{"compound": "Al2PAs", "space_group": "R3m", "system": "neutral P on the Al site (P_Al) (next to 3 As and 1 P), vs. pure elements, 28 atoms/cell", "method": "GGA-PBE", "remark": "doubtful: it includes the strain energy of another functional's geometry", "defect formation energy [eV]": 2.82}